Task: estimate the PBE result for the (010) surface of In3Al2P4Sb in Cm (8.2 Å film).
Answer: CBM depth below vacuum 4.06 eV

Q: What does PBE0@PBE give for a (001) slab of HfSnO4 in No. 14 (8.0 Å film)?
A: The calculated band-gap energy is 4.86 eV.

Task: estimate the PBE result for a (11-20) slab of Ti2AlN MAX phase (4.5 Å film).
Answer: mean distance to the closest neighbouring atom 2.181 angstrom, geometric slab thickness excluding atomic radii 2.911 angstrom and shortest interatomic distance d_min 1.936 angstrom

Task: estimate the LAK result for a V_{O}[0] center in Ba2LuNbO6 in No. 225 (30-atom cell).
Answer: calculated widest gap in the density of states around E_F 2.722 eV and calculated ε(lowest unoccupied) − ε(highest occupied) 0.000 eV